{"formula": "B2PN", "case": "ultrathin sheet, ε_biax = +3% in plane", "xc": "WC", "ionization energy [eV]": 5.3}
{"formula": "In2SeS", "case": "ultrathin sheet", "xc": "DFT (r2SCAN)", "remark": "doubtful", "ionization energy [eV]": 6.3}
{"formula": "Sn2SO", "case": "sheet", "xc": "RPBE", "remark": "doubtful", "ionization energy [eV]": 5.0}
{"formula": "PtSe2", "case": "ultrathin sheet, ε_biax = +1.2% in plane", "xc": "revPBE", "ionization energy [eV]": 5.7}
{"formula": "GeS", "case": "sheet, on the lattice of GeSe", "xc": "DFT-LDA", "ionization energy [eV]": 5.3}
{"formula": "Mg4I5Br3", "case": "ultrathin sheet", "xc": "DFT (PBE)", "ionization energy [eV]": 6.5}
{"formula": "MgCl2", "case": "sheet", "xc": "DFT (PBE)", "ionization energy [eV]": 8.3}
{"formula": "WMoS4", "case": "ultrathin sheet, ΔL/L_0 = +2% along the in-plane direction orthogonal to a shortest lattice vector, other dimensions clamped", "xc": "DFT (PBEsol)", "ionization energy [eV]": 5.9}
{"formula": "Ge4S3Se", "case": "sheet", "xc": "rev-vdW-DF2", "ionization energy [eV]": 4.8}
{"formula": "GeSe", "case": "sheet", "xc": "DFT-LDA", "ionization energy [eV]": 4.4}
{"formula": "GeBiSbTe4", "case": "sheet", "xc": "DFT (PBE)", "remark": "doubtful", "ionization energy [eV]": 5.1}
{"formula": "Nb2HfMoS4Se4", "case": "ultrathin sheet", "xc": "HSEsol", "ionization energy [eV]": 6.2}
{"formula": "ZrSnS4", "case": "ultrathin sheet", "xc": "BLYP", "ionization energy [eV]": 6.4}
{"formula": "PtSSe", "case": "ultrathin sheet", "xc": "PBE+rVV10L", "ionization energy [eV]": 5.9}
{"formula": "GaSe", "case": "ultrathin sheet", "xc": "DFT (PBEsol)", "ionization energy [eV]": 5.8}
{"formula": "In3AlGa2Se6", "case": "sheet, +4.8% biaxial strain in its plane", "xc": "DFT (PBEsol)", "remark": "doubtful", "ionization energy [eV]": 5.9}